[r2SCAN] corundum (Al2O3), (Ga_Al + Vac_O) complex, net spin 0 μB at charge 0 and 1 μB at charge -1 (remark: such energies were too low in their lab check): vertical photoionization energy (electron release from charge -1) = 2.41 eV, vertical emission energy if radiative (hole capture at charge -1) = 4.74 eV
[HSE06] α-quartz SiO2 (P3221), (C_Si + Na_i) complex, in its lowest form at each charge (remark: the supercell may bias an open shell's anisotropy; not checked against measurements): transition level above the valence band top at a hydrostatic volume change of -1.5% (+1/0) = 5.641 eV, transition level above the valence band top at a hydrostatic volume change of +1.5% (+1/0) = 5.419 eV, transition level above the valence band top at -2% biaxial strain in the (001) plane (+1/0) = 5.814 eV, transition level above the valence band top at +2% biaxial strain in the (001) plane (+1/0) = 5.206 eV, transition level above the valence band top at -1% strain under uniaxial stress along [100] in the most favourable orientation (+1/0) = 5.635 eV, transition level above the valence band top at +1% strain under uniaxial stress along [100] in the most favourable orientation (+1/0) = 5.458 eV
[HSE06] a Ge vacancy near the interface of pseudomorphic Ge on Si(001), 0.7 Å into the Ge from interface 1, at a site bonded to 2 Ge + 2 Si (remark: one site in one model; this method missed its lab check): transition level above valence band of Ge (0/-1) = 0.01 eV, transition level below conduction band of Ge (0/-1) = 0.44 eV, transition level above valence band of Si (0/-1) = 0.97 eV, transition level below conduction band of Si (0/-1) = 0.16 eV, transition level above valence band of Ge (-1/-2) = 0.21 eV, transition level below conduction band of Ge (-1/-2) = 0.24 eV
[r²SCAN+rVV10//rev-vdW-DF2] elementary step *HCOOH → *CHOH + *O on Rh(211) in the presence of 1.7 adsorbed MeCp per nm², 1.78 nm² cell (remark: the same calculation in rev-vdW-DF2 missed its lab check on clean surfaces' barriers; the layer has a lower arrangement that the search missed; any barrier to entering the layer is left out; the slab's lower magnetic state isn't used): energy of the transition state relative to the gas-phase reactant = -0.33 eV
[harmonic transition-state theory on optB88-vdW//rev-vdW-DF2] the reaction HCOOH* → COOH* + H* on Ir(211) precovered with 1.6 (EtCp) per nm², 1.82 nm² cell (remark: the same calculation in rev-vdW-DF2 missed its lab check on clean surfaces' barriers; any barrier to entering the layer is left out): log10 of the reaction probability per collision from the gas (300 °C, if the layer doesn't block it) = 0.0
[r²SCAN + T-matrix and Boltzmann transport] B4 ZnO, Br_O center, charge +1, no free-carrier scattering, 1e20 defects/cm³, averaged over directions (remark: this method missed its lab check on dopants that give free carriers; the defect's scattering is probably a little low): reduction of the lattice thermal conductivity at 300 K = 37 %, added thermal resistivity at 300 K = 12 m K/kW
[r2SCAN] Zr-site Zn in amorphous Ni50Zr50, mean over sites (remark: this method missed its lab check; a learned potential made the glass; only 1 site gave a value; sites were chosen for an easy hop of the host's atom): activation energy of the vacancy hop relative to Zr's own (barrier difference less binding) = 0.27 eV
[r²SCAN+rVV10] borosilicate glass with four B to 15 Si (modelled as Si30B8O72), one He atom, at one cell's lowest site, centred 3.18 Å from the nearest atom of the undisturbed glass, closest contact He to O 3.19 Å, at rest (remark: the glass is a bond-switching model): harmonic wavenumber of the guest with the glass held still (highest mode) = 80 cm-1
[ωB97M-V/SMD//B3LYP-D4 with no outer waters] [Co(HSO4)(H2O)5]2+ (solvent: water), octahedral, singlet, ligand bound by 1 sulfuryl O, protonated at sulfuryl O; ligand, in any protonation state: sulfate: Wiberg bond order from Co to the ligand's sulfuryl O = 0.39, lowest Wiberg bond order from Co to water = 0.34, highest Wiberg bond order from Co to water = 0.38
[HSE06 on r²SCAN geometries] In-Ga-O in the amorphous phase (In:Ga at. ratio 1:2), Ga atom (bonded to 5 O; 3.49 Å from the defect) at an O vacancy holding one H (charge +1; as H on metal; the missing O was bonded to 3 Ga; nearest metals Ga at 1.6 Å, Ga at 2.8 Å, Ga at 2.9 Å, In at 3.1 Å and Ga at 3.5 Å) (remark: such values missed their lab check; a learned potential made the glass): quadrupole coupling C_Q of ⁷¹Ga = 17.9 MHz
[HSE06] GaN(0001)–Al2O3 interface structure, Al atom (bonded to 5 O at 1.81 to 1.98 Å; 2.3 Å from the defect's centre; 2.2 Å into the amorphous Al2O3 from the interface at the Ga face (0001) of GaN) at an O vacancy (charge +2; 1.1 Å into the amorphous Al2O3 from the interface at the Ga face (0001) of GaN) in a stack (remark: one small model of the interface; the glass has partly ordered; includes a wider rearrangement of the stack): intrinsic-atomic-orbital (IAO) charge of Al (ground state) = 1.33 e
[r2SCAN] A-type La2O3, Mn_i center (remark: a lower state may be missing): unpaired electrons (charge -2) = 1, local moment on the Mn atom (charge +5, in its PAW sphere) = 2.78 μB, local moment on the Mn atom (charge +4, in its PAW sphere) = 2.73 μB, local moment on the Mn atom (charge +3, in its PAW sphere) = 3.56 μB, local moment on the Mn atom (charge +2, in its PAW sphere) = 4.28 μB, local moment on the Mn atom (charge +1, in its PAW sphere) = 3.53 μB
[r²SCAN with semicore states] a-In–Ga–Zn–O with cation ratio In:Ga:Zn = 3:2:1, In atom (bonded to 5 O at 2.04 to 2.27 Å), defect-free, quenched sample 7 (remark: such values missed their lab check, which had only other elements; a learned potential made the glass): quadrupole coupling C_Q of ¹¹⁵In = -287 MHz
[PBEsol ΔSCF on r²SCAN+rVV10 geometries] amorphous HfO2 with 6.7 OH per nm², Hf atom (in C7H12HfNO; bonded to N, O and 5 C, and to 2 O of the surface) of the adsorbed product of the step O-Hf(C5H5)(NMe2)2* + H2O → O-Hf(C5H5)(NMe2)(OH)* + HNMe2 (earlier: HfCp(NMe2)3 binds at O-H and loses NMe2 as HNMe2), coverage 0.84 per nm² (remark: its lab check passed, but had no case like this; one small patch, and a learned potential made the glass; the product may have lower forms; less sure for a transition metal in a compound): core-level Hf 4f7/2 binding-energy shift (relative to the substrate's own line) = -0.11 eV
[r2SCAN] a-In–Ga–Zn–O with cation ratio In:Ga:Zn = 2:1:3, Ga atom (bonded to 4 O; 3.38 Å from the defect) at an O vacancy with one H 2.2 Å away (charge -1; as H on metal; the missing O was bonded to 1 Ga and 2 Zn; the metals nearest to the vacant site are In at 1.6 Å, In at 1.8 Å, Ga at 2.5 Å, Zn at 2.6 Å and Zn at 3.2 Å) (remark: not checked against measurements; a learned potential made the glass; the structure isn't a minimum in HSE06; metals trap two of the electrons, and in HSE06 such forms are almost never as stable as charge +1; includes a lasting rearrangement of the glass; without the cell's charged background, about 0.2 eV higher per unit of positive charge; with the core hole its sign may differ): initial-state Ga 1s binding-energy shift (relative to its element's mean in the defect-free film) = 0.02 eV, initial-state Ga 1s binding-energy shift (relative to the same atom without the defect) = 0.19 eV
[LC-ωPBE-D3(BJ)/SMD//B3LYP-D4] HCl-induced splitting of Ti(OH)F2-OTi(OH)3 (TiO2 model cluster) at its Ti–O bond under aqueous conditions, 3 further explicit waters, etchant at 1 mol/L, its parts already together, a path on which the metal first binds the new group (remark: this method missed its lab check; the change with temperature is unreliable; the vibrations don't confirm a saddle; the metal has fewer neighbors than in many solids, so may react far more easily than its film; the metal may hold too few waters; ωB97M-V's barriers on metals are below measured ones; forms with a further bridge, which can be much lower, were left out): log10 of the Eyring rate per bond in s⁻¹ (80 °C, 1 mol/L of preassociated etchant) = 6.1
[r²SCAN with semicore states] Ga-Zn-O in the amorphous phase (Ga:Zn at. ratio 2:1), Ga atom (bonded to 4 O at 1.82 to 1.88 Å), defect-free, quenched sample 5 (remark: such values missed their lab check; a learned potential made the glass): quadrupole coupling C_Q of ⁷¹Ga = -25.8 MHz
[optB88-vdW//rev-vdW-DF2] the reaction Si2H6* + Br* → SiH3SiH2* + HBr* on Si-terminated TaSi2(10-12) precovered with 7.9 Br per nm², 1.53 nm² cell (remark: the same calculation in rev-vdW-DF2 missed its lab check on clean surfaces' barriers; the surface itself rearranges; an adsorbed state may be short-lived; the layer has a lower arrangement that the search missed; the barrier may be too high, as the path starts above the reactants' lowest state; the layer rearranges into a higher form than its reference, and a lower one may exist; may include a further rebuilding of the surface): reverse activation barrier from the separately adsorbed products = 1.18 eV
[PBEsol ΔSCF on HSE06 geometries] Hf0.5Zr0.5O2/SiO2 on Si(001), Hf atom (bonded to 5 O at 1.93 to 2.17 Å; 2.2 Å from the defect's centre; 0.8 Å into the amorphous SiO2 from the SiO2/Hf0.5Zr0.5O2 interface nearest the channel's lower face) at an O vacancy (charge 0; 0.8 Å into the amorphous SiO2 from the SiO2/Hf0.5Zr0.5O2 interface nearest the channel's lower face) in a stack (remark: atoms' shifts narrowly missed their lab check; one small model of the interface; atoms move off their sites; without the defect, a final state kept from drawing electrons into an empty level; a final state kept from drawing electrons into an empty level; the frozen core made Hf's shifts 21% too large in test molecules): core-level Hf 4f binding-energy shift (relative to the same atom without the defect) = -0.34 eV, initial-state part of the Hf 4f shift (relative to the same atom without the defect) = -0.37 eV, final-state (screening) part of the Hf 4f shift (relative to the same atom without the defect) = 0.03 eV
[r²SCAN with a full core hole] In-Ga-O in the amorphous phase (In:Ga at. ratio 1:5), O atom (neighbours Ga at 1.86 Å (which has 4 O), Ga at 1.91 Å (5 O), In at 2.14 Å (6 O); 3.73 Å from the defect) at an O vacancy (charge +2; the missing O was bonded to 1 In and 2 Ga; nearest metals Ga at 2.5 Å, In at 2.7 Å, In at 3.4 Å, Ga at 3.6 Å and Ga at 3.7 Å), 1 eV broadening, energy scale calibrated to ZnO's measured peak (remark: such values missed their lab check; a learned potential made the glass; includes a lasting rearrangement of the glass): onset of the O K-edge absorption (where the cross-section reaches 0.25 Mb) = 532.15 eV, centroid of the O K-edge absorption (over 528 to 548 eV) = 538.69 eV, peak energy of the O K-edge absorption (1st of 3 peaks) = 533.7 eV, peak energy of the O K-edge absorption (2nd of 3 peaks) = 536.3 eV, peak energy of the O K-edge absorption (3rd of 3 peaks) = 539.2 eV
[r²SCAN ΔSCF on r²SCAN+rVV10 geometries] pristine InP (110) facet, surface P atom (bonded to 3 In, and to Si of the adsorbate; 0.3 Å below the adsorbate-free surface's top heavy atom) beside the adsorbed product of the step Si2Cl6 → SiCl3* + SiCl3* (SiCl3 = trichlorosilyl), coverage 0.68 per nm² (remark: its lab check passed, but had no case like this; the product may have lower forms): core-level P 2p3/2 binding energy (from the vacuum level of the adsorbate-free surface, calibrated to one measured line) = 134.17 eV, core-level P 2p3/2 binding-energy shift (relative to the substrate's own line) = 0.85 eV, initial-state part of the P 2p3/2 shift (relative to the substrate's own line) = 0.55 eV, final-state (screening) part of the P 2p3/2 shift (relative to the substrate's own line) = 0.30 eV
[binary-encounter-Bethe (BEB) theory on Hartree-Fock orbitals with an ωB97M-V threshold] gaseous AsOBr, name: bromooxoarsenic (remark: this method missed its lab check): peak total electron-impact ionization cross section = 8.36 Å²
[r²SCAN ΔSCF] 4H-SiC (P63mc), B on Si's site next to vanadium (V, which isn't a vacancy) on Si's site, 4H polytype, charge 0, on the Si site with 4 C at 1.89 to 1.90 Å and the Si site with 4 C at 1.88 to 1.89 Å, atom: V with 4 C at 1.90 to 1.96 Å, part of the defect (remark: such values missed their lab check, which had only other elements): core-level V 2p binding-energy shift (relative to vanadium (V, which isn't a vacancy) on Si's site at charge +1) = -0.46 eV, initial-state part of the V 2p shift (relative to vanadium (V, which isn't a vacancy) on Si's site at charge +1) = -0.44 eV, final-state (screening) part of the V 2p shift (relative to vanadium (V, which isn't a vacancy) on Si's site at charge +1) = -0.02 eV
[r²SCAN+rVV10 with HSE06 band edges] Mg3CdTe4 (P-43m), interstitial Ru, an ordered alloy, with the pure elements as reservoirs (remark: a lower state may be missing; not checked against measurements): formation energy with Fermi level in mid gap = 3.14 eV, most stable charge with Fermi level in mid gap = 1 e